DFT results

clean (001) face of TiSi₂ in the C54 structure, surface Ti atom (bonded to 8 Si, and to Cl and W of the adsorbate; level with the adsorbate-free surface's top heavy atom; one of 2 alike) beside reacted WCl6 (split into Cl3W (on Si and Ti) and 3 × Cl (on Ti)), θ = 0.64 nm⁻²; PBEsol ΔSCF on r2SCAN+rVV10 geometries (remark: its lab check passed, but had no case like this; the thin slab distorts; the surface is metastable, as it has a lower form; other products may be lower); Ti 2p3/2 BE shift from the substrate signal: 0.59 eV
silyl-transfer reaction ZrCl₄ + Si₂Cl₆ → Zr(SiCl₃)Cl₃ + SiCl₄ in the gas phase; ωB97M-V//ωB97X-D3(BJ); Eckart transmission coefficient for the highest-energy transition state at 100 °C: 1; Eckart transmission coefficient for the highest-energy transition state at 200 °C: 1; Eckart transmission coefficient for the highest-energy transition state at 300 °C: 1; Eckart transmission coefficient for the highest-energy transition state at 400 °C: 1
the reaction Rh(EtCp)(cod)* → Rh(cyclo[CH2CH2CHCHCH2CHCHCH])(EtCp)* + H* on Rh(111) precovered with 1.3 (EtCp) per nm², 1.57 nm² cell, cod: 1,5-cyclooctadiene; RPBE//rev-vdW-DF2 (remark: the reactant is unbound in this method, so this means little); transition-state energy relative to the adsorbed reactant: 1.21 eV
fcc Cu Σ5(310)[001] symmetric tilt grain boundary with substitutional Mn, one Mn atom per 0.20 nm² of GB area, tension normal to the GB at 0 K, lateral lattice parameters fixed, 40-site bicrystal, minimum width 3.6 Å, GB spacing 12 Å, strain relative to the length of the clean bicrystal; r2SCAN meta-GGA; most-stretched Cu–Cu bond length at 0% strain: 2.35 Å; largest interstitial hole radius at 0% strain, measured to the nearest atom centre: 2.0 Å
germanium, substitutional Co (Co_Ge), at the measured lattice, charge -1, spin 1, about C3v symmetry, nucleus: Ge with 1 Co at 2.39 Å and 3 Ge at 2.44 to 2.46 Å, 2.39 Å from the atom with the most spin; DD-PBE0 on HSE06 geometries (remark: a mean over unlike nuclei or directions; sensitive to the k-mesh); integrated spin magnetization in the atom's Voronoi volume: -0.056 electrons
cubic dysprosium sesquioxide, substitutional K impurity at the Dy site (K_Dy), at the 8a Wyckoff position with 6 O nearest neighbours, average distance 2.28 Å; r2SCAN with HSE06 band edges + a polaron self-interaction correction (remark: such peaks were too low in GaN); PL band maximum ħω_max for radiative capture of a CBM electron in charge state -1: 2.95 eV
gas-phase ion-pair formation e⁻ + WCl5(OtBu) → WCl5⁻ + OtBu⁺ (rearranged) + e⁻; r2SCAN-D4//ωB97X-D3(BJ) (remark: not checked against measurements); thermochemical onset at 0 K: 5.94 eV
hafnium zirconate (Pc, no. 7), substitutional W impurity at the Hf site next to a substitutional Al impurity at the Hf site (W_Hf–Al_Hf), polar orthorhombic phase, Hf and Zr in alternate (001) planes, charge 0, spin 1/2, about C1 symmetry, nucleus: O with 1 Al at 2.07 Å, 2 Zr at 2.16 to 2.35 Å and 1 W at 2.23 Å, 2.23 Å from the atom with the most spin; r2SCAN on HSE06 geometries; ¹⁷O C_Q: -1.28 MHz; integrated spin magnetization in the atom's Voronoi volume: 0.031 electrons